| formula | space group | case | theory | remark | isotropic ⁵⁵Mn hyperfine coupling a [MHz] | axial ⁵⁵Mn hyperfine coupling b (A∥ = a + 2b) [MHz] |
|---|---|---|---|---|---|---|
| rutile TiO2 | P42/mnm | substitutional Mn impurity at the Ti site (MnTi), charge 0, spin 3/2, about D2h symmetry, nucleus: Mn with 6 O at 1.90 to 1.93 Å, part of the defect and with the most spin | HSE06 | transition-metal guests' couplings missed their lab check; the orbital term is left out, and may be large | -128 | 3.05 |
| tetragonal SrTiO3 | I4/mcm | Mn on Ti's site, charge -1, spin 2, about C1 symmetry, nucleus: Mn with 6 O at 1.92 to 2.10 Å, part of the defect and with the most spin | DD-PBE0 on HSE06 geometries | transition-metal guests' couplings missed their lab check; some of the distortion may be the host's own; the orbital term is left out, and may be large | -128 | 31.6 |
| wurtzite AlN | P63mc | Mn on Al's site, charge -1, spin 5/2, about C3v symmetry, nucleus: Mn with 4 N at 2.06 to 2.08 Å, part of the defect and with the most spin | r²SCAN on HSE06 geometries | transition-metal guests' couplings missed their lab check; the orbital term is left out, and may be large | -74.1 | 0.17 |
| GaN | - | Mn–S defect pair (MnGa–SN), charge 0, spin 5/2, about Cs symmetry, nucleus: Mn with 3 N at 2.02 to 2.03 Å and 1 S at 2.33 Å, part of the defect and with the most spin | r²SCAN on HSE06 geometries | transition-metal guests' couplings missed their lab check; the orbital term is left out, and may be large | -31.8 | -3.45 |